Simulation summary

formula  symmetry  experiment  functional  result
Na2Zr(OH)6  P-3, #147  -  r2SCAN+rVV10 shifted to the HSE06 gap  zero-frequency electronic refractive index 1.62; optical dielectric constant 2.62; refractive index at 589 nm 1.64; long-wavelength birefringence 0.027; birefringence at 589 nm 0.027; Abbe no. 51
Y3RhIr2  Cmmm, #65  -  r2SCAN  distance between the nearest yttrium and iridium atoms 2.95 Å; distance between the nearest yttrium and rhodium atoms 2.96 Å
La3In2Al  P-3m1, #164  -  r2SCAN  elastic tensor component C11 99.0 GPa; elastic tensor component C12 34.4 GPa; elastic tensor component C13 22.1 GPa; elastic tensor component C33 111 GPa; elastic tensor component C44 21.5 GPa; elastic tensor component C14 -15.4 GPa
SrSbS3  Pnma, #62  -  r2SCAN  abs. cross section per particle volume (small sphere in water, 400–700 nm) 11 μm²/μm³; abs. cross section per particle volume (small sphere in water, 700–1350 nm) 6.8 μm²/μm³
Li5Tl2  R-3m, #166  -  r2SCAN  imaginary part of the dielectric constant due to interband transitions at 3 eV 10; imaginary part of the dielectric constant due to interband transitions at 5 eV 2.7
LiTlSn2I6  R3, #146  -  r2SCAN+rVV10  cell volume per atom 40 Å3/atom
Fe7Ni2  P-3m1, #164  -  r2SCAN  CIE 1976 lightness 81; CIELAB a* (+ red, − green) 1; color parameter b* 4; chroma (C*ab) 4
LaNiRhSnAs  P4/nmm, #129  -  r2SCAN  As 4s electron count per atom (filled states) 1.5; mean energy of the filled arsenic 4s states measured from the Fermi level -11.62 eV; As 4p electron count per atom (filled states) 3.7; mean energy of the filled arsenic 4p states measured from the Fermi level -3.96 eV
SrCu2Sb2  P4/nmm, #129  -  r2SCAN  unscreened plasma energy of the conduction electrons 4.70 eV; minimum unscreened plasma energy over polarizations 2.50 eV; lowest bulk plasmon energy 13.43 eV; αs (opaque sample) 49 %; visible light transmittance of a 10 nm film 34 %; spectral width of the hyperbolic regime 0.54 eV
Mg2IrZn  Cmcm, #63  -  r2SCAN  D(EF) 0.32 per eV per atom
Y3IrGa3Ge2  P-62m, #189  -  r2SCAN  free-carrier plasma frequency 2.94 eV; root-mean-square Fermi velocity 5.33 ×10⁵ m/s; product of resistivity and mean free path 31.4 ×10⁻¹⁶ Ω m²; lowest Drude plasma frequency 2.75 eV; maximum Drude plasma frequency 3.29 eV; electrical resistivity times electron mean free path (ρ·λ) for transport along the best axis 22.2 ×10⁻¹⁶ Ω m²
Al2O3  Pnnm, #58  Al2O3 (phase not stated): formation enthalpy = -1669.8 kJ/mol (298 K)  r2SCAN  formation energy -3.2 eV/atom
TiFe4Al  F-43m, #216  -  r2SCAN  reflectance trough wavelength 410 nm; reflectivity at the dip wavelength 52 %
ordered CaAu2In0.5Ga1.5  P-4m2, #115  -  r2SCAN  Ga 4s electron count per atom (filled states) 1.4; mean energy of the filled gallium 4s states measured from the Fermi level -6.51 eV; Ga 4p electron count per atom (filled states) 2.6; mean energy of the filled gallium 4p states measured from the Fermi level -3.15 eV
Ag2VO2(PO4)  C2/m, #12  -  GW (G0W0@r2SCAN)  calculated energy gap 3.7 eV
Cs2CuBr3  C2/c, #15  -  r2SCAN+rVV10  energy separation ΔE to the next valence band 0.00 eV